DFT results

We ran PET-OMat-S+D3(BJ) (machine-learned potential) on Cd4ZnS5 in R3m (remark: without LO-TO splitting) and found that its highest phonon wavenumber at q = 0 (without LO–TO splitting) is 323 cm-1.